Computed values

formula & symmetry & functional & result \\
\hline
LiSnAs & R-3m & SevenNet-0 (machine-learned potential) & isotropic shear modulus μ (Hill approximation) 14.22 GPa; Hill-averaged Young's modulus 37.26 GPa; C11 60.11 GPa; C12 29.47 GPa; C13 19.34 GPa; C33 44.76 GPa \\
ordered Hf$_{0.5}$Ti$_{0.5}$WO$_{4}$ & Cmm2, No. 35 & PET-MAD-S 1.6 (machine-learned potential) & isotropic shear modulus μ (Hill approximation) 96.09 GPa; Hill-averaged Young's modulus 254.5 GPa; ν$_{VRH}$ 0.325 \\
Ir2Ni3 & R-3m & PET-OMat-S (machine-learned potential) & isotropic shear modulus μ (Hill approximation) 120.1 GPa; Hill-averaged Young's modulus 309.2 GPa; C11 444.1 GPa; C12 172.2 GPa; C13 142.9 GPa; C33 386.7 GPa \\
Sn$_{4}$RhCo$_{5}$Sc$_{4}$ & Pm, No. 6 & PET-OMat-S (machine-learned potential) & isotropic shear modulus μ (Hill approximation) 61.20 GPa; Hill-averaged Young's modulus 157.0 GPa; maximum zone-centre vibrational frequency of the computational cell 263.0 cm⁻¹; ΔE$_{mix}$ vs. R3m Sc$_{2}$Rh$_{3}$Sn$_{2}$ and R3m Sc$_{2}$Co$_{3}$Sn$_{2}$ 3.504 meV per atom; ν$_{VRH}$ 0.282; isotropic aggregate V$_{P}$ 5.239 km s⁻¹ \\
CuAuPt$_{2}$ & P6$_{3}$/mmc, No. 194 & EAM (force field) & isotropic shear modulus μ (Hill approximation) 48.54 GPa; Hill-averaged Young's modulus 135.2 GPa; C11 305.9 GPa; C12 203.6 GPa; C13 155.0 GPa; C33 270.6 GPa \\
CdAlAsSe & R3m & PET-OMat-S (machine-learned potential) & isotropic shear modulus μ (Hill approximation) 26.03 GPa; Hill-averaged Young's modulus 67.27 GPa; ν$_{VRH}$ 0.292; isotropic aggregate V$_{P}$ 4.370 km s⁻¹; v$_{t}$ (polycrystal) 2.369 km s⁻¹; θ$_{D}$ from elastic constants 264.8 K \\
Al$_{2}$PdTi$_{3}$ & Cmmm, No. 65 & SevenNet-0 (machine-learned potential) & isotropic shear modulus μ (Hill approximation) 22.38 GPa; Hill-averaged Young's modulus 63.77 GPa; ν$_{VRH}$ 0.425; isotropic aggregate V$_{P}$ 5.709 km s⁻¹; v$_{t}$ (polycrystal) 2.065 km s⁻¹; θ$_{D}$ from elastic constants 277.0 K \\
Co$_{4}$ZrHf$_{2}$Si$_{4}$ & Immm, No. 71 & MACE-MPA-0 (machine-learned potential) & isotropic shear modulus μ (Hill approximation) 112.1 GPa; Hill-averaged Young's modulus 283.0 GPa; maximum zone-centre vibrational frequency of the computational cell 409.7 cm⁻¹; ΔE$_{mix}$ vs. Immm Hf$_{3}$Co$_{4}$Si$_{4}$ and Immm Zr$_{3}$Co$_{4}$Si$_{4}$ -12.45 meV per atom; ν$_{VRH}$ 0.262; isotropic aggregate V$_{P}$ 6.390 km s⁻¹ \\